First-principles data

Q: What does r2SCAN meta-GGA give for the point defect Brᵢ in Al₃Ni₂ (space group P3̄m1) (kick-out configuration with Br on the Ni site, in equilibrium with 1 bar HBr and 1 bar H₂, provided no compound precipitates) (remark: not checked against measurements; the lowest interstitial has a host atom off its site, which may take a high barrier to reach)?
A: The common logarithm of the equilibrium Br-to-host atom ratio in solid solution at 100 °C is -58.0, the common logarithm of the equilibrium Br-to-host atom ratio in solid solution at 400 °C is -34.2 and the common logarithm of the equilibrium Br-to-host atom ratio in solid solution at 800 °C is -23.1.

Task: estimate the TASK result for an extra hydrogen atom in an interstitial position near the boundary between Al₂O₃ (amorphous) and WSe₂ (monolayer) (at a depth of 0.4 Å inside the single-layer WSe₂ measured from interface 2, with 1 O bond(s) in the +1 charge state and 1 Al bond(s) in the -1 charge state) (remark: one site in one model; shallow levels aren't counted; includes a wider rearrangement of the stack; its depth differs with its charge).
Answer: equilibrium charge state at EF = E_VBM of monolayer WSe₂ 1 e and q_stable (EF = E_CBM of monolayer WSe₂) -1 e

Task: estimate the transition-state theory on r²SCAN+rVV10 result for the reaction O-H* + InMe3 → O-InMe2* + CH4 (first ligand exchange) on TiN(111), with a full layer of O in the places of the next N, and H on one O in three (0.93 nm² cell) (remark: this method missed its lab check on barriers).
Answer: log k (base 10, s⁻¹) referenced to the adsorbed state, T = 100 °C 10.6, log k (base 10, s⁻¹) referenced to the adsorbed state, T = 200 °C 11.2, log k (base 10, s⁻¹) referenced to the adsorbed state, T = 300 °C 11.5 and log k (base 10, s⁻¹) referenced to the adsorbed state, T = 400 °C 11.8

Task: estimate the r2SCAN meta-GGA result for an O atom (bonded to 3 In and 1 Ga; 3.37 Å from the defect) at an O vacancy with one H 2.3 Å away (charge -1; as H on metal; the missing O was bonded to 1 In, 1 Ga and 1 Zn; the metals nearest to the vacant site are Ga at 1.6 Å, In at 1.8 Å, Zn at 2.6 Å, Zn at 2.9 Å and Ga at 3.4 Å) in a-In–Ga–Zn–O with cation ratio In:Ga:Zn = 2:1:1 (remark: not checked against measurements; a learned potential made the glass; metals trap two of the electrons, and in HSE06 such forms are almost never as stable as charge +1; without the cell's charged background, about 0.2 eV higher per unit of positive charge; with the core hole its sign may differ).
Answer: initial-state oxygen 1s core-electron binding energy minus its mean value in the film without defects -0.13 eV and O 1s binding energy shift in the initial-state approximation, relative to the same atom without the defect -0.18 eV

Q: What does r2SCAN meta-GGA give for the point defect Ir_Ga in beta-Ga₂O₃ (ground-state configuration in each charge state) (remark: not checked against measurements)?
A: The relaxation volume ΔV_rel of the 0 charge state is 4.0 Å3, the biaxial strain coefficient of the formation energy, (001) plane, tensile strain positive, charge state q = 0 is -79 meV/% and the strain derivative of the defect formation energy under uniaxial tension along [100], charge state 0 is -12 meV/%.

Task: estimate the r2SCAN meta-GGA result for a Ga atom (bonded to 4 O; to 5 O without the defect; 2.19 Å from the defect) at an O vacancy holding one H (charge +1; as H on metal; the missing O was bonded to 3 Ga; nearest metals Ga at 1.7 Å, Ga at 1.9 Å, Ga at 2.2 Å, In at 3.2 Å and Ga at 3.7 Å) in amorphous In-Ga mixed oxide with a molar In-to-Ga ratio of 1:2 (remark: such values missed their lab check; a learned potential made the glass; includes a lasting rearrangement of the glass).
Answer: NQCC C_Q for Ga-71 -17.0 MHz and η (EFG) 0.54

Task: estimate the r2SCAN meta-GGA result for the Al_Zn-Li_Zn complex in wurtzite ZnO (charge 0, Cs symmetry, local vibrational mode: the 5th highest of 10, in a phonon gap) (remark: its lab check passed, but had no case like this).
Answer: harmonic vibrational wavenumber 366 1/cm and harmonic LVM frequency with one ¹⁶O located 1.96 Å from the defect Li replaced by ¹⁸O 364 1/cm

Q: What does LC-ωPBE-D3(BJ)/SMD//B3LYP-D4 give for Si–Si bond cleavage in Si(SiH₃)₂F-SiH₃ (a cluster model of silicon) via acid hydrolysis with aqueous H₃O⁺ (1 M etchant plus 3 more explicit water molecules, associative channel, second alternative to the lowest channel identified) (remark: this method missed its lab check; probably too high, as the hydronium must stay beside the bond)?
A: The largest free energy barrier at 25 °C measured from the reactants or any preceding minimum is 183.9 kJ mol⁻¹.

Task: estimate the HSE06 on r²SCAN geometries result for a single interstitial Ir atom in a-LaAlO₃ (charge q = -1, EF − E_VBM = Eg/2, mean of the per-cell minimum-energy sites) (remark: not checked against measurements; a learned potential made the glass).
Answer: solution energy relative to an isolated Ir atom -2.57 eV

Q: What does r2SCAN meta-GGA give for Pd on Ga's site in zinc-blende GaP (space group F-43m) (net spin 2 μB at charge -1 and 1 μB at charge -2) (remark: the spin is unsure; such values missed their lab check)?
A: The full width at half maximum of the emission band at 0 K for electron capture at charge -1 is 0.13 eV and the photoluminescence linewidth at 0 K for recombination of a valence-band hole with the defect in charge state -2 is 0.14 eV.

Q: What does RPBE give for RuO₂ (space group P4₂/mnm) (rutile-type, [110] uniaxial tension, all other stress components relaxed) (remark: not checked against measurements; in r2SCAN an instability sets in before the peak; the crystal gives way abruptly)?
A: The engineering tensile strain at peak stress is 8.8 %.

Task: estimate the r²SCAN ΔSCF result for a Ga atom (neighbours O at 1.81, 1.84 and 1.93 Å; H at 1.60 Å; nearest metal Ga at 3.05 Å; 1.6 Å from the defect) at an O vacancy holding two H (charge +2; as one H on metal and a hydroxyl; the missing O was bonded to 1 In, 1 Ga and 1 Zn; nearest metals Ga at 1.7 Å, In at 2.3 Å, Zn at 2.4 Å, In at 3.3 Å and Zn at 3.4 Å) in a-In–Ga–Zn–O with cation ratio In:Ga:Zn = 2:1:2 (remark: not checked against measurements; a learned potential made the glass; without the cell's charged background, about 0.2 eV higher per unit of positive charge).
Answer: Ga 2p core-level binding energy shift relative to the Ga average in the defect-free film 0.54 eV

Q: What does HSE06 hybrid DFT give for a regular Si-Si bond adjacent to the SiO₂-on-relaxed-Si₀.₅Ge₀.₅(001) interface (0.7 Å into the Si0.5Ge0.5 from interface 2, total charge 0, reaction: Si-Si + H2O → Si-OH + H-Si) (remark: one path at one site in one model; not checked against measurements)?
A: The ETS − EIS is 1.88 eV, the energy of the transition state relative to the final state is 1.59 eV and the reaction energy is 0.28 eV.

Task: estimate the r²SCAN on HSE06 geometries result for the C_O-Ca_Zr complex in m-ZrO₂ (charge -1, spin 1/2, on the O site with 3 Zr at a mean 2.09 Å, about C1 symmetry, nucleus: O with 3 Zr at 2.04 to 2.16 Å, 2.74 Å from the atom with the most spin) (remark: the sign means little, as η is near 1).
Answer: ¹⁷O quadrupole coupling constant 0.37 MHz

Q: What does r2SCAN meta-GGA give for a metal with a share of the trapped electrons at an O vacancy (charge 0) in amorphous In-Zn mixed oxide with a molar In-to-Zn ratio of 5:1 (remark: such values missed their lab check, which had only other elements; a learned potential made the glass; most sites may ionize in a larger cell; some sites aren't minima in HSE06; some sites include a lasting rearrangement of the glass)?
A: The ¹¹⁵In NMR quadrupolar coupling magnitude abs(C_Q), averaged over 33 In sites is 212 MHz, the ¹¹⁵In nuclear quadrupole coupling constant C_Q (absolute value, minimum over 33 indium sites) is 79 MHz, the ¹¹⁵In C_Q magnitude (max. of 33 In sites) is 452 MHz, the 1σ scatter of absolute ¹¹⁵In C_Q values over 33 sites occupied by In is 81 MHz, the mean abs(C_Q) of ¹¹⁵In bonded to 3 O (9 sites) is 248 MHz and the mean abs(C_Q) of ¹¹⁵In bonded to 4 O (17 sites) is 191 MHz.

Q: What does r²SCAN+rVV10 give for La-doped tetragonal (P42/nmc) HfO₂ with La on 12.5% of cation sites and compensating vacancies on 3.12% of O sites (coherent with the (001) plane of the polar phase at +2% biaxial strain, in its own most stable orientation, one SQS supercell (Hf₂₈La₄O₆₂)) (remark: not checked against measurements; the tetragonal cell is distorted, and is tetragonal only on average)?
A: The ⟨ε∞⟩ is 4.62.

Q: What does r2SCAN meta-GGA give for TaKO₃ (space group Pm3̄m) (cubic perovskite, [110] uniaxial-stress tensile loading, transverse and shear stresses relaxed) (remark: run without spin, though a magnetic state lies lower at the highest stress; past the first instability in r2SCAN)?
A: The E_strain at tensile strain ε = 30% is 800.6 meV atom⁻¹, the E_strain at tensile strain ε = 32.5% is 911.7 meV atom⁻¹, the E_strain at tensile strain ε = 35% is 1025.1 meV atom⁻¹, the E_strain at tensile strain ε = 37.5% is 1139.7 meV atom⁻¹, the E_strain at tensile strain ε = 40% is 1254.1 meV atom⁻¹ and the E_strain at tensile strain ε = 42.5% is 1367.6 meV atom⁻¹.

Q: What does HSE06 hybrid DFT give for an O vacancy with Mg in place of Hf beside it near the interface of monoclinic HfO2(001) on amorphous SiO2 (0.2 Å from interface 1 in m-HfO₂) (remark: one site in one model; a nearby site is lower; a lower state of another sort isn't counted; this method missed its lab check)?
A: The trap energy above the monoclinic HfO₂ valence band, 0/-2 transition is 4.02 eV.

Task: estimate the HSE06 hybrid DFT result for Sr on Al's site in wurtzite AlN (space group P63mc) (charge +2, spin 3/2, about Cs symmetry, nucleus: Sr with 5 N at 2.26 to 2.93 Å, part of the defect, 2.3 Å from the atom with the most spin) (remark: the ground state is unsure; rough, as it's sensitive to the k-mesh; the isotropic part lacks core polarization).
Answer: isotropic hyperfine interaction constant A_iso for ⁸⁷Sr -37.2 MHz and axial part (A∥ − A_iso)/2 of the ⁸⁷Sr hyperfine interaction 2.97 MHz

Task: estimate the DFT (PBEsol) result for Geᵢ migration in Cu₂O (space group Pn3̄m) (path: the lowest for long-range travel, charge +2) (remark: a rival form or path lies close; not checked against measurements).
Answer: volume of migration, defined as +∂Em/∂p -6.5 Å3, rate of change of the diffusion barrier with equibiaxial tensile strain in the (001) plane, lowest value over orientations 8 meV/%, highest slope of migration energy vs. tensile biaxial strain in the (001) plane among hop orientations 23 meV/%, minimum strain derivative of the migration barrier over orientations, uniaxial stress along [110] (tensile strain positive) -27 meV/% and (∂Em/∂ε)_max over orientations, uniaxial stress along [110], tension positive 29 meV/%

Task: estimate the r²SCAN on r²SCAN+rVV10 geometries result for an N atom (bonded to 2 H and C, and to Ir of the surface) of intact adsorbed tBuNH2 on bare Ir(111) surface (areal coverage of 0.98 per square nanometer).
Answer: atoms-in-molecules (AIM) charge on N in the ground state -1.10 e, net Bader charge of the core-ionized nitrogen atom, core-hole charge included -1.24 e and Bader electron gain ΔN of the adsorbate in response to core ionization (overestimates the transferred charge) 0.49

Task: estimate the HSE06 on r²SCAN geometries result for a Ga atom (bonded to 4 O; 3.12 Å from the defect) at interstitial H (charge -1; as H on metal; nearest metals Zn at 1.7 Å, Zn at 1.8 Å, Ga at 3.1 Å, Zn at 3.1 Å and Ga at 3.2 Å) in amorphous In-Ga-Zn oxide (In:Ga:Zn = 3:2:1) (remark: such values missed their lab check; a learned potential made the glass; usually not the lowest form at this charge; the sign means little, as η is near 1).
Answer: NQCC C_Q for Ga-71 -16.6 MHz

Q: What does HSE06 on r²SCAN geometries give for Ga-site Sn at a full basal ⟨a⟩ screw dislocation in GaN (space group P6₃mc) (Burgers vector 1/3⟨11-20⟩, line along ⟨11-20⟩, core structure: shuffle set, in the middle of a six-membered ring, one defect per 12.7 Å of line) (remark: not checked against measurements)?
A: The ground-state charge of the core-segregated defect with EF at the middle of the band gap is 1 e and the equilibrium charge state q in the bulk for EF = E_VBM + Eg/2 is 1 e.

Q: What does r2SCAN meta-GGA give for (Sr, Sn) co-doped layered hexagonal GaN with 12.5% Sr and 12.5% Sn on the cation sites, layers held flat (cell and ions relaxed to zero stress, single Ga₃₆Sr₆Sn₆N₄₈ SQS cell) (remark: not checked against measurements)?
A: The unit-cell parameter a is 3.464 angstrom and the c-axis length is 4.872 angstrom.

Task: estimate the r2SCAN meta-GGA result for an O atom (bonded to 3 Ga and 1 Zn; 3.45 Å from the defect) at interstitial H (charge +1; as a hydroxyl; nearest metals Ga at 2.4 Å, Zn at 2.5 Å, Zn at 2.5 Å, Ga at 2.6 Å and Ga at 2.8 Å) in amorphous Ga-Zn mixed oxide with a molar Ga-to-Zn ratio of 5:1 (remark: not checked against measurements; a learned potential made the glass; without the cell's charged background, about 0.2 eV higher per unit of positive charge; with the core hole its sign may differ).
Answer: initial-state oxygen 1s core-electron binding energy minus its mean value in the film without defects 0.07 eV and O 1s binding energy shift in the initial-state approximation, relative to the same atom without the defect 0.10 eV

Q: What does HISS give for an H-occupied O vacancy in amorphous In-Al oxide with In:Al = 2:1 (averaged over sites) (remark: a learned potential made the glass; not checked against measurements)?
A: The reaction energy per H atom for vacancy filling by H₂ gas (negative if favourable), vacancy charge 0 empty and +1 filled, EF at the conduction band minimum is -0.17 eV and the reaction energy per H atom for vacancy filling by H₂ gas (negative if favourable), vacancy charge +2 empty and +1 filled, EF at the conduction band minimum is -0.56 eV.

Q: What does r²SCAN+rVV10 give for the polar Pca2₁ phase of HfO₂ with 3.12 cat.% Y and 3.12 cat.% V (zero stress, single Hf₃₀YVO₆₄ SQS, lowest-energy unconstrained switching path found, 32 f.u. reversed) (remark: the saddle is unconfirmed)?
A: The saddle-point volume per cation site is 33.32 Å3 and the calculated E_gap (at the transition state) is 2.66 eV.

Task: estimate the HSE06 (partly with r²SCAN force constants) + T-matrix and Boltzmann transport result for interstitial C in bixbyite In2O3 (space group Ia-3) (charge +4, no free-carrier scattering, 1e20 defects/cm³) (remark: the same calculation in r2SCAN missed its lab check on dopants that give free carriers; the defect's scattering is probably a little low).
Answer: average inverse relaxation time for phonon-defect scattering at 0.5 THz 0.36 ns⁻¹, average inverse relaxation time for phonon-defect scattering at 1 THz 6.8 ns⁻¹, average inverse relaxation time for phonon-defect scattering at 1.5 THz 46 ns⁻¹, average inverse relaxation time for phonon-defect scattering at 2 THz 180 ns⁻¹, average inverse relaxation time for phonon-defect scattering at 3 THz 180 ns⁻¹ and average inverse relaxation time for phonon-defect scattering at 4 THz 160 ns⁻¹

Task: estimate the r²SCAN+rVV10 with HSE06 band edges result for the point defect Ru_Al in Al₄Sb₃As (space group P4̄3m) (ordered compound, μi set to the pure elements) (remark: not checked against measurements).
Answer: defect formation energy E^f for a mid-gap Fermi level 2.46 eV and ground-state defect charge for EF − EV = Eg/2 0.00 e

Q: What does HISS + one-dimensional multiphonon theory with HSE06 coupling give for the Zr_Si-Oᵢ complex in low quartz (SiO₂) (total magnetic moment 0 μB for q = 0 and 1 μB for q = -1) (remark: a lower electronic state was found; the carrier changes its orbital on the way; one vibration describes it poorly; from an extrapolated curve; such values missed their lab check badly, and real capture can be far faster)?
A: The electron-capture cross section of the 0 charge state at 300 K, direct multiphonon process is 1.8e-16 cm².

Q: What does PBEsol on HSE06 geometries give for interstitial C (charge +1; spin moment 1 μB; 3.5 Å into the amorphous SiO2 from the interface; nearest its centre are C at 0.0 Å, O at 1.1 Å and O at 2.8 Å) in a stack of SiO₂/4H-SiC(11̄00) interface (remark: atoms' shifts narrowly missed their lab check; one small model of the interface; atoms move off their sites)?
A: The initial-state O 1s BE with the defect minus that without it, for one atom 3.4 Å from the defect center is 0.28 eV, the initial-state Si 2p BE with the defect minus that without it, for one atom 3.4 Å from the defect center is 0.56 eV, the initial-state contribution to the defect-induced O 1s binding-energy shift ΔEB, averaged over 2 atoms at a distance of 3.6 Å from the defect center is 0.45 eV, the initial-state Si 2p BE with the defect minus that without it, for one atom 3.6 Å from the defect center is 0.27 eV, the initial-state Si 2p BE with the defect minus that without it, for one atom 3.7 Å from the defect center is 0.43 eV and the initial-state C 1s BE with the defect minus that without it, for one atom 3.8 Å from the defect center is 0.84 eV.

Task: estimate the r²SCAN-D4/SMD//B3LYP-D4 result for aqueous-phase H₃PO₄ attack cleaving the Sn–N linkage of the Sn(OH)₃-NHSn(OH)₃ cluster representing an oxidized tin nitride surface (3 extra explicit H2O, [etchant] = 1 M, incoming ligand coordinates to the metal first) (remark: this method missed its lab check; the change with temperature is unreliable; rough, as its top isn't a saddle; the metal has fewer neighbors than in many solids, so may react far more easily than its film; the metal may hold too few waters; ωB97M-V's barriers on metals are below measured ones; forms with a further bridge, which can be much lower, were left out).
Answer: log10 of the Eyring rate constant per bond (s⁻¹) at 80 °C and 1 M etchant 2.1 and log10 of the Eyring rate constant per bond (s⁻¹) at 160 °C and 1 M etchant 4.1